Simulation summary

[r2SCAN50+SOC] CsK2Rb2F5 in C2/m, monoclinic (remark: doubtful: it includes the strain energy of another functional's geometry): mixing enthalpy with respect to C2/m CsRb4F5 and C2/m CsK4F5 = 2.977 meV atom⁻¹